compound  symmetry  system  functional  remark  result
BiIn2Pt8  P4/mmm  -  GGA-PBE  -  volume per atom 17.9 A^3/atom
CoFe5Mn  Cm  -  GGA-PBE  -  volume per atom 11.4 A^3/atom
BiAuTe2O8  P2  at 4 gigapascals  GGA-PBEsol  -  longest center-to-vertex distance in the Au coordination polyhedron 2.221 Å; volumetric change -10.88 %
TiZrPb2O6  P4mm  -3% (100) biaxial strain  GGA-PBE  doubtful  conduction-band effective mass 0.43 m_0
AlAg  R-3m  -  PET-OMat-S (machine-learned potential)  -  volume per atom 16.9 A^3/atom
WV  R-3m  -  MACE-MPA-0 (machine-learned potential)  -  heat of formation -0.08 eV/atom
InBSb2  P-4m2  -  PET-MAD-S 1.6 (machine-learned potential)  -  heat of formation 0.29 eV/atom
SnGeSe4  -  sheet  DFT-LDA  -  EA 5.65 eV
Al5In2AsSb4P2  Cm  +1% [100] uniaxial strain  HSE06+D3(BJ)-ATM  -  calculated bandgap 1.19 eV
Sn2FeNaF11  C2/m  -  PBE+U  -  total magnetic moment per atom 0.27 Bohr magnetons per atom
Au4InBi  R3  +1.5% uniaxial strain along [0001]  PET-MAD-S 1.6 (machine-learned potential)  -  volume per atom 21.0 A^3/atom
PbBaSO6  F-43m  -  DFT-LDA  -  heat of formation -1.55 eV/atom
Pd5Ba  P6/mmm  sheared by +2.25% between the [11-20] and [1-100] axes  optB88-vdW  -  D(E) averaged from about 0.2 eV below to about 0.2 eV above EF 0.873 states/eV per atom
Ga2NP  R3m  -  GGA-PBE  -  volume per atom 16.2 A^3/atom
Al4PAs2Sb  Pm  +1.6% [001] uniaxial strain  DFT-LDA  -  strain energy per atom 1.957 meV/atom; axial stress under uniaxial loading (tensile positive) 1.687 GPa
2H-InCuO2  -  -  GW (G₀W₀@PBE)  -  calculated minimum direct energy gap 1.630 eV